BLYP+D3 run on delafossite AgInO₂, [112̄0], [0001] shear strain component = +3.6% (remark: doubtful) finished: hole mass (harmonic mean over directions) = 1.293 m_e
GAM run on Cd₃Mg₃S₄Se₂ in P3m1, +3% (0001) biaxial strain, out-of-plane dimension fixed finished: hole mass (harmonic mean over directions) = 0.545 m_e, energy relative to the unstrained cell = 13.74 meV/atom, mean in-plane stress, positive in tension = 2.891 GPa
r2SCAN run on Al₂Ga₂S₅Se in C2 finished: hole mass (harmonic mean over directions) = 0.649 m_e, shear modulus (Hill average) = 43.09 GPa, Young's modulus (Hill average) = 112.5 GPa, Poisson's ratio (Hill average) = 0.305, longitudinal speed of sound in a polycrystal = 6.248 km/s
r2SCAN run on cadmium lead sulfide CdPb₄S₅ in I4/mmm, +2% axial strain in the [100] direction finished: hole mass (harmonic mean over directions) = 0.263 m_e, energy relative to the unstrained cell = 1.891 meV/atom, uniaxial stress, positive in tension = 1.225 GPa
r2SCAN run on BCuSSe in Cc finished: hole mass (harmonic mean over directions) = 0.400 m_e
GLLB-SC run on FOP in P2₁, +2.4% axial strain in the [001] direction finished: hole mass (harmonic mean over directions) = 1.475 m_e
rVV10 run on As₂TeZn in R3m, biaxially strained by +1% in the (0001) plane finished: hole mass (harmonic mean over directions) = 0.238 m_e
PBEsol run on Ca₆N₆OW₂ in R3̄, at 3 GPa finished: hole mass (harmonic mean over directions) = 0.843 m_e, median energy of the optical transitions = 4.772 eV
BEEF-vdW run on ordered Hf₀.₇₅Ti₀.₂₅S₂ in R3̄m (remark: doubtful) finished: hole mass (harmonic mean over directions) = 0.361 m_e
LDA run on Cs2Hg2Br2I3Cl in Pm, +1.6% uniaxial strain along [001] (remark: doubtful: the cell may not be fully relaxed) finished: hole mass (harmonic mean over directions) = 1.720 m_e
HSE06+D3(BJ) run on C6H14N4O4Te2 in P-1 (remark: doubtful) finished: hole mass (harmonic mean over directions) = 1.440 m_e
r2SCAN run on Pb4Zn2Se5Te in P3m1 finished: hole mass (harmonic mean over directions) = 0.714 m_e
PBEsol run on cesium strontium bismuth bromide CsSrBiBr₆ in P3̄1c, fixed CsCaBiBr₆ cell finished: hole mass (harmonic mean over directions) = 4.960 m_e
LDA run on C₈H₇BrO₂Ru in P1̄ (remark: doubtful) finished: hole mass (harmonic mean over directions) = 7.455 m_e
r2SCAN run on lithium gallium nitride Li₃GaN₂ in Ia3̄, biaxially strained by -1% in the (110) plane finished: hole mass (harmonic mean over directions) = 0.719 m_e, energy relative to the unstrained cell = 1.521 meV/atom, mean in-plane stress, positive in tension = -2.729 GPa
LDA run on tin tungsten oxide SnWO₅ in C2, +2% axial strain in the [010] direction finished: hole mass (harmonic mean over directions) = 3.000 m_e